{"compound": "CoPt3Cu2", "space_group": "Pmm2", "system": "(110) surface, 6.5 Å film", "method": "r²SCAN", "D(E) averaged from about 0.2 eV below to about 0.2 eV above EF [states/eV per atom]": 0.728, "degree of spin polarisation around EF [%]": -39.59, "max. atomic spin moment ms [μ_B]": 2.254}
{"compound": "Mg2ZnSi", "space_group": "Amm2", "system": "(010) surface, 5.8 Å film", "method": "r²SCAN", "D(E) averaged from about 0.2 eV below to about 0.2 eV above EF [states/eV per atom]": 0.376}
{"compound": "(110)-oriented Ba5AuAg4 surface", "space_group": "P4/mmm, tetragonal", "system": "8.5 Å thin film", "method": "r²SCAN", "D(E) averaged from about 0.2 eV below to about 0.2 eV above EF [states/eV per atom]": 0.970}
{"compound": "WRh5", "space_group": "P-62m", "system": "(10-10) surface, 12.2 Å film", "method": "HSE06", "D(E) averaged from about 0.2 eV below to about 0.2 eV above EF [states/eV per atom]": 0.834}